r2SCAN+rVV10 run on Dy4InSe3 [No. 139] (remark: 4f moments left out) finished: net magnetic moment μ = 0.00 μB per atom
r2SCAN+rVV10 run on AsBe2P3Sn2 [No. 5] finished: net magnetic moment μ = 0.00 μB per atom
r2SCAN+rVV10 run on Ag3BaTe3 [No. 176] finished: net magnetic moment μ = 0.00 μB per atom
DFT (r2SCAN) run on Ti2CBi [P63/mmc] finished: net magnetic moment μ = 0.00 μB per atom
DFT-PBEsol run on hexagonal CW [No. 187] finished: net magnetic moment μ = 0.00 μB per atom
DFT (r2SCAN) run on F5GeV [No. 15] (remark: the magnetic order is undecided) finished: net magnetic moment μ = 0.29 μB per atom
DFT (r2SCAN) run on B10Ni19Y3 [No. 12] finished: net magnetic moment μ = 0.00 μB per atom
r2SCAN+rVV10 run on Rh2Y [No. 194] finished: net magnetic moment μ = 0.00 μB per atom